First-principles data

We ran HSE06 on the B 1s core level of AlB2-type YB2 in P6/mmm and found that its binding energy from the Fermi level is 186.74 eV.